Computed values

Calculations on Pm-3m YMg(100) on Fd-3m ZnGa2O4(100) with r²SCAN+rVV10 yield a shortest distance across the interface of 2.10 Å and an interfacial dipole of -1.92 eV. Calculations on the interface between largely disordered MgY and a-Al<sub>2</sub>O<sub>3</sub>, interfacial oxygen 4.5 nm⁻² with r²SCAN with HSE06 band edges (remark: a learned potential made the glass; doubtful) yield a p-type barrier height of 5.359 eV.